Calculations on YPtCuGe<sub>2</sub> (I-4m2) with r²SCAN yield an absorption cross section per unit volume of a small sphere in water from 400 to 700 nm of 17 μm²/μm³ and an absorption cross section per unit volume of a small sphere in water from 700 to 1350 nm of 7.5 μm²/μm³.
With r²SCAN, we obtain for AgRhSe4 (P2/m) an absorption cross section per unit volume of a small sphere in water from 400 to 700 nm of 15 μm²/μm³ and an absorption cross section per unit volume of a small sphere in water from 700 to 1350 nm of 3.1 μm²/μm³.
With r²SCAN, we obtain for LaPd<sub>3</sub>Zn<sub>9</sub> (C2/m) an absorption cross section per unit volume of a small sphere in water from 400 to 700 nm of 22 μm²/μm³ and an absorption cross section per unit volume of a small sphere in water from 700 to 1350 nm of 3.5 μm²/μm³.
With r²SCAN, we obtain for Ba<sub>2</sub>PdAg (P4/mmm) an absorption cross section per unit volume of a small sphere in water from 400 to 700 nm of 17 μm²/μm³ and an absorption cross section per unit volume of a small sphere in water from 700 to 1350 nm of 9.9 μm²/μm³.